crystal; space group; case; functional; hole conductivity effective mass (directional harmonic mean) [m0]
2H-WS2; P63/mmc; sheet, 5 layers; rev-vdW-DF2; 0.693